Simulation summary

1. substitutional fluorine impurity (F_O) in amorphous In-Ga-Zn-O of composition In:Ga:Zn = 3:1:1, oxygen position formerly bound to gallium (1.83 Å) and indium (2.07, 2.20 Å), electron chemical potential at the CBM, atomic references ½F2 and ½O2: DD-PBE0 (remark: a learned potential made the glass; not checked against measurements; one site in one model; includes a lasting rearrangement of the glass) formation energy (charge -1) 1.08 eV
2. a-InGaZnO4 functionalized with OH at 6.9 groups/nm², C atom (in C4H10Al; bonded to 2 H, C and Al; C-C 1.54 Å, C-Al 2.01 Å) of reacted AlEt3 (split into C4H10Al (on O) and C2H5 (on Ga)), at a coverage of 0.86/nm²: r2SCAN on r2SCAN+rVV10 geometries (remark: one small patch, and a learned potential made the glass; the surface is metastable, as it has a lower form; other products may be lower) Bader charge of C (ground state) -0.55 e, Bader charge of C (with the core hole, counting its charge) -1.26 e, adsorbate's gain of Bader electrons with the core hole (which overstates the charge transfer) 0.11
3. gas-phase reaction SiH3(NiPr2) + NH3 → SiH2(NH2)(NiPr2) + H2: r2SCAN-D4//PBE0-D3(BJ) (remark: not checked against measurements; the barrier from the reactants' complex may be much higher) activation enthalpy at 298 K (one step, from separated reactants) 135.7 kJ/mol
4. SiO2 (amorphous, surface OH: 4.1 nm⁻²), band of the O-H stretch of hydrogen-bonded OH bonded to Si (the lower in wavenumber of 2 such; one mode per cell) at the reacting site before the step O-H* + O-SiCl3* → (O)2SiCl2* + HCl (earlier: SiCl4 binds at O-H and loses Cl as HCl), cell area 1.5 nm²: rev-vdW-DF2 (remark: such values missed their lab check in r2SCAN+rVV10; one small patch, and a learned potential made the glass) harmonic wavenumber 3340 cm-1
5. monoclinic P21/c ZrO2 with 3.12% anion-site N doping and 1.56% of O sites vacant for charge compensation, Zr32O61N2 supercell in its lowest-energy orientation, clamped to the -2% biaxially strained (001) plane of the polar phase: LDA (remark: not checked against measurements) mean static permittivity (at fixed strain) 18.5, static permittivity normal to the film (at fixed strain, with its long axis along the film's normal and its twofold axis in the film's plane) 16.1, mean optical permittivity 5.42, lowest principal static permittivity (at fixed strain) 15.9, middle principal static permittivity (at fixed strain) 19.5, highest principal static permittivity (at fixed strain) 20.2
6. gaseous MoBr(CO)2⁺, triplet, cation of: bromodicarbonylmolybdenum: B2GP-PLYP-D3(BJ)//ωB97X-D3(BJ) (remark: a ground state's spin is unsure) electronic energy of the quintet relative to the triplet 0.30 eV
7. splitting of C2H6* into 2 CH3* on the PtSi(011) slab terminated by Si atoms (axes ordered b < a < c): optB88-vdW//rev-vdW-DF2 (remark: the same calculation in rev-vdW-DF2 missed its lab check) activation barrier from the adsorbed reactant 1.96 eV, energy of the transition state relative to the gas-phase reactant 1.65 eV
8. bare ruthenium(0001), reaction MeSH → CH3S* + H* (MeSH = methanethiol), cell footprint 1.01 nm², gas pressure set to 10 Pa: transition-state theory on optB88-vdW//r2SCAN+rVV10 (remark: r2SCAN+rVV10 missed its lab check on sticking probabilities; with estimated vibrations) log10 of the net rate per site in s⁻¹, ignoring competing reactions (150 °C) 4.6, log10 of the net rate per site in s⁻¹, ignoring competing reactions (250 °C) 4.5, log10 of the net rate per site in s⁻¹, ignoring competing reactions (350 °C) 4.5, log10 of the net rate per site in s⁻¹, ignoring competing reactions (450 °C) 4.5
9. Si-Ge bond-breaking step in wet etching of SiGe (modeled by the SiH(GeH3)(SiH3)-GeH3 cluster) by liquid water, pure water, 3 explicit water molecules added, via the associative pathway: ωB97M-V/C-PCM//B3LYP-D4 (remark: this method missed its lab check; the change with temperature is unreliable; rough, as its top isn't a saddle; ωB97M-V's barriers for Ge and SiGe are far above those from measured etch rates) log10 of the Eyring rate per bond in s⁻¹ (80 °C, in pure water) -8.5, log10 of the Eyring rate per bond in s⁻¹ (160 °C, in pure water) -6.0
10. Lu5Si3C (P63/mcm), cell and coordinates from the r²SCAN meta-GGA: HSE06 + Boltzmann transport with a constant mean free path (remark: the same calculation in r2SCAN missed its lab check; a component's sign depends on the scattering that is assumed; so anisotropic that a polycrystal's value can lie far from the mean) ordinary weak-field Hall coefficient at 295 K (negative if electron-like) (field along a) 13.5 ×10⁻¹⁰ m³/C, ordinary weak-field Hall coefficient at 295 K (negative if electron-like) (field along c) -11.1 ×10⁻¹⁰ m³/C, ordinary weak-field Hall coefficient at 295 K (negative if electron-like) (averaged over directions) 5.29 ×10⁻¹⁰ m³/C
11. benzotriazole adsorbed on Si(100)-(2×1), with one Cl on each dimer atom, intact molecule, surface coverage 0.85 nm^-2: r2SCAN+rVV10 (remark: not checked against measurements) adsorption energy (negative if bound) -0.43 eV
12. gas-phase reaction IrCp(CO)2 + NH3 → Ir(NH2)(CO)2 + CpH: ωB97M(2)//PBE0-D3(BJ) (remark: not checked against measurements) reaction enthalpy at 298 K 177.9 kJ/mol
13. SrPd5 (P6/mmm): r2SCAN + Boltzmann transport (remark: this method missed its lab check) phonon-limited resistivity at 295 K (along a) 22.0 μΩ cm, phonon-limited resistivity at 295 K (along c) 17.0 μΩ cm, phonon-limited resistivity at 295 K (averaged over directions) 20.1 μΩ cm
14. dissociative ionization of gaseous SiH2(NH2)2 into SiH(NH2)2 + H⁺ + 2 e⁻ by electron impact: PBE0-D3(BJ)//ωB97X-D3(BJ) (remark: not checked against measurements) thermochemical threshold energy at 0 K 17.38 eV
15. La2Rh2In (P4/mbm), cell and coordinates from the r²SCAN meta-GGA: r2SCAN with spin–orbit coupling product ρλ of resistivity and mean free path (constant mean free path, along a) 34.4 ×10⁻¹⁶ Ω m², product ρλ of resistivity and mean free path (constant mean free path, along c) 16.6 ×10⁻¹⁶ Ω m², product ρλ of resistivity and mean free path (constant mean free path, from the conductivity's mean over directions) 25.3 ×10⁻¹⁶ Ω m²
16. hydroxylated anatase TiO2(001) with 4.7 terminal OH/nm², reaction O-Ti(OiPr)3* + H2O → O-Ti(OH)(OiPr)2* + iPrOH (co-reactant's ligand exchange; following O-H* + Ti(OiPr)4 → O-Ti(OiPr)3* + iPrOH; the grafted Ti is bonded to one O and one OH of the surface), 1.28 nm² surface cell: RPBE//r2SCAN+rVV10 (remark: not checked against measurements) adsorption energy before reaction (negative if bound) -0.26 eV, reaction energy (from the separated reactants to the separated products, at the best site found) 0.27 eV
17. gas-phase Br-loss channel [WCl4Br]⁺ → [WCl4]⁺ + Br: ωB97M-V//ωB97X-D3(BJ) (remark: not checked against measurements) dissociation energy at 0 K 1.43 eV
18. aqueous-phase scission of the silicon–oxygen bond in Si(OSiH3)2(OH)-OSiH3 (a molecular model for SiO2) by HCl, 3 additional explicit water molecules, 1 M preassociated etchant, direct pathway without adduct formation: B3LYP-D4/C-PCM (remark: this method missed its lab check) Gibbs energy rise at 25 °C (between the two points that set ωB97M-V's barrier) 99.0 kJ/mol
19. gas-phase reaction Y(NHtBu)3 → Y(NH2)(NHtBu)2 + Me2C=CH2: r2SCAN-D4//PBE0-D3(BJ) (remark: not checked against measurements) reaction enthalpy at 298 K 64.5 kJ/mol
20. α-SnO (P4/nmm), In on Sn's site: r2SCAN+rVV10 with HSE06 band edges (remark: this method missed its lab check) highest stable charge 0.00 e, lowest stable charge -1 e
21. amorphous In-Ga-Zn-O (In:Ga:Zn = 4:2:3), O atom (bonded to 2 In and 1 Zn at 1.89 to 2.07 Å), quenched structure 3, no defects: HSE06 on r2SCAN geometries (remark: such values missed their lab check; a learned potential made the glass) quadrupole coupling C_Q of ¹⁷O 5.53 MHz
22. TS2 structure on the Si–Ge cleavage pathway of Si(GeH3)(OH)2-GeH3 (a molecular model of SiGe) reacting with HCl in water, 3 further explicit waters, etchant at 1 mol/L, its parts already together, direct path with no adduct; at this point: 2 H transfers: ωB97M-V/SMD//B3LYP-D4 intrinsic atomic orbital charge on the central Si 1.37 e, intrinsic atomic orbital charge on the leaving Ge -0.16 e
23. clean (111) surface of copper, In atom (in CH3In; bonded to C, and to 3 Cu of the surface) of reacted InMe3 (split into CH3In (on Cu) and 2 × CH3 (on Cu)), at a coverage of 1.14/nm²: r2SCAN ΔSCF on r2SCAN+rVV10 geometries (remark: its lab check passed, but had no case like this; its calibration, in a metal, may not carry over; other products may be lower) core-level In 3d5/2 binding energy (from the Fermi level, calibrated to one measured line) 444.07 eV
24. gas-phase dissociative ionization e⁻ + Ir(Me-amd)(CO) → Ir(Me-amd) + CO⁺ + 2 e⁻, Me-amd: N,N'-dimethylacetamidinato: PBE0-D3(BJ)//ωB97X-D3(BJ) (remark: not checked against measurements) thermochemical threshold energy at 0 K 17.38 eV
25. the gas-phase oxidative addition Ir(Me-amd)(CO)2 + NH3 → IrH(Me-amd)(NH2)(CO)2, Me-amd: N,N'-dimethylacetamidinate: ωB97X-D3(BJ) N-H distance (broken bond, in the product) 2.57 Å, N-H Mayer bond order (broken bond, in the product) 0.03, Ir-N distance (new bond in the product) 2.06 Å, Ir-N Mayer bond order (new bond in the product) 0.79, Ir-H distance (new bond in the product) 1.59 Å, Ir-H Mayer bond order (new bond in the product) 0.87
26. Ti2AlC (P63/mmc), Co-on-Ti substitution (Co_Ti): PBEsol on r2SCAN geometries (remark: not checked against measurements) solution energy (against bulk Co and bulk Ti) 2.15 eV
27. amorphous In-Ga-Zn oxide (In:Ga:Zn = 5:1:3), Zn atom (with a share of the trapped electrons; neighbours O at 1.95, 2.10 and 2.28 Å; nearest metal In at 2.68 Å; 2.45 Å from the defect) at interstitial H (charge -1; as a hydroxyl; nearest metals Zn at 2.4 Å, Zn at 2.4 Å, In at 2.7 Å, In at 2.7 Å and Ga at 2.7 Å): HSE06 ΔSCF on r2SCAN geometries (remark: not checked against measurements; a learned potential made the glass; it may ionize in a larger cell; metals trap two of the electrons, and in HSE06 such forms are almost never as stable as charge +1; without the cell's charged background, about 0.2 eV higher per unit of positive charge) core-level Zn 2p binding-energy shift (relative to its element's mean in the defect-free film) 0.05 eV
28. calcium and hafnium co-doped zinc blende GaN, 12.5 at.% Ca and 12.5 at.% Hf on the cation sublattice, zero stress, one Ga36Ca6Hf6N48 special quasirandom structure (SQS): HSE06 on r2SCAN+rVV10 geometries (remark: this method missed its lab check) calculated band gap (counting any defect levels) 2.51 eV
29. F⁻-induced Ge–H bond scission in the SiGe model cluster GeH(SiH3)F–H in water, 3 extra explicit H2O, [etchant] = 1 M, associative pathway: ωB97M-V/C-PCM//B3LYP-D4 (remark: this method missed its lab check) Gibbs energy of the reactant complex relative to the separated reactants (25 °C) 42.2 kJ/mol, Gibbs energy of the first transition state relative to the separated reactants (Ge-O forms and 2 H transfers, 25 °C) 53.9 kJ/mol, Gibbs energy of the intermediate relative to the separated reactants (adduct, 25 °C) 29.8 kJ/mol, Gibbs energy of the second transition state relative to the separated reactants (Ge-F forms, Ge-H breaks and 2 H transfers, 25 °C) 140.7 kJ/mol, Gibbs energy of the product complex relative to the separated reactants (25 °C) -16.0 kJ/mol
30. CaF2 (Fm-3m), interstitial Ru: DD-RSH-CAM (remark: a lower state may be missing; less sure for a partly filled d or f shell; the carriers may be the host's own; a charge may not be stable; the host's gap may be too wide; this method missed its lab check) transition level above valence band (+4/+3) 3.41 eV, transition level below conduction band (+4/+3) 9.93 eV
31. cubic GaP, Ga-site Tc, overall spin moment 0 μB when the defect charge is 0, 1 μB when it is -1: HSE06 (remark: from an extrapolated curve; such barriers missed their lab check, and real ones can be far lower) classical capture barrier from the configuration-coordinate curves (electron capture at charge 0) 0.21 eV
32. amorphous In-Ga-Zn oxide (In:Ga:Zn = 3:1:2), O atom (bonded to 3 In and 1 Zn; 2.73 Å from the defect) at interstitial H (charge -1; as H on metal; nearest metals Zn at 1.6 Å, In at 2.1 Å, Zn at 2.6 Å, Zn at 2.7 Å and Zn at 3.1 Å): r2SCAN (remark: not checked against measurements; a learned potential made the glass; usually not the lowest form at this charge; without the cell's charged background, about 0.2 eV higher per unit of positive charge; with the core hole its sign may differ) initial-state O 1s binding-energy shift (relative to its element's mean in the defect-free film) -0.05 eV, initial-state O 1s binding-energy shift (relative to the same atom without the defect) -0.17 eV